Computed values

## Hf(OMe)4 adsorbed on amorphous SiO2 with 4.1 F per nm², coverage 0.69 per nm², intact
r²SCAN+rVV10 results
remark: not checked against measurements; one small patch, and a learned potential made the glass; counts from the monomer, though the vapour can be largely dimers; the surface is metastable, as it has a lower form; at best metastable, as a reacted form is lower in r2SCAN+rVV10
ΔE_ads (negative means binding): -1.31 eV

## ZrCp(NMe2)3 adsorbed on Si(100)-(2×1), with one NH2 and one H on each dimer, and every NH2 on the same side of the row, adsorbed without dissociation, 0.85/nm²
HSE06-D3//r²SCAN+rVV10 results
remark: not checked against measurements
ΔE_ads (negative means binding): -0.82 eV

## H2O2/α-Al2O3(0001) adsorption system, fluorinated surface with 15.3 bridging fluorine atoms/nm², adsorbed without dissociation, 0.73/nm²
RPBE-D3//r²SCAN+rVV10 results
remark: not checked against measurements
ΔE_ads (negative means binding): -0.17 eV

## SiBr4 on Ru(0001) with every fcc hollow filled by H, adsorbed without dissociation, 0.99/nm²
r²SCAN+rVV10 results
remark: not checked against measurements
ΔE_ads (negative means binding): -0.53 eV